Calculated properties

r²SCAN predicts that neutral V_C (next to 3 Mo and 3 Ta) in trigonal Ta₃MoC₂ [P3m1] (24-atom cell) has an average outward relaxation of the first-neighbor shell around the defect of 0.020 Å and a maximum change in position of a host atom of 0.055 Å. r²SCAN predicts that rhombohedral Zn₈Se₄Te₃S [R3m] has a formation energy per atom of -0.7 eV atom⁻¹. r²SCAN+D3(BJ)-ATM predicts that the (110) surface of Lu2ZrO5 [Cmcm] (7.6 Å film) has an electron affinity χ of 1.7 eV. r²SCAN predicts that cubic Tl₂VF₆ [Fm3̄m] has a near-Fermi-level density of states (DOS, window half-width ≈ 0.4 eV) of 0.462 states/eV per atom, a degree of spin polarisation around E_F of 100 % and a largest single-site spin moment (m_max) of 1.020 Bohr magnetons. HSE06 predicts that a neutral Ba vacancy in BaZnOS [Pca21] (32-atom cell, from the pure elements) (remark: doubtful: it includes the strain energy of another functional's geometry) has a defect formation energy of 7.7 eV. HSE06 gives a neutral H interstitial in TiPtCuAl [F-43m] (32-atom cell) a near-Fermi-level density of states (DOS, window half-width ≈ 0.4 eV) of 0.161 states/eV per atom. HSE06 gives C_N (site 1 of 4) in rhombohedral Sn₃Ge₂SiN₈ [R3m] (1 in 32) a theoretical widest band gap in the vicinity of the Fermi level of 1.069 eV, a theoretical occupied-unoccupied gap of 0.000 eV, a M_tot per cell of 1 Bohr magnetons and a largest single-site spin moment (m_max) of 0.270 Bohr magnetons. PBEsol+DMFT predicts that the (100) surface plane of tetragonal rubidium copper trichloride [I4/mcm] (3.5 Å film) has a maximum long-time d-shell magnetic moment in the paramagnetic phase of 0.051 Bohr magnetons, a maximum equal-time d-shell moment of 0.485 Bohr magnetons and a quasiparticle mass enhancement of 1.030. GW (G0W0 from r²SCAN) predicts that monoclinic In₃GaAl₄SbAs₇ [Pm] has a theoretical energy gap of 0.9 eV. HSE06 predicts that Fe substituting for Ti (8-fold site) in Ti5Ge3 [P63/mcm] (1 in 20) has a ΔE_sub of 1.1 eV. HSE06 gives Sr2Ga6Al7Si [P1] (middle pair) a near-Fermi-level density of states (DOS, window half-width ≈ 0.4 eV) of 0.225 states/eV per atom. LDA gives orthorhombic ScMn₂C₂ [Fddd] (remark: doubtful: it includes the strain energy of another functional's geometry) a formation energy per atom of -0.4 eV atom⁻¹.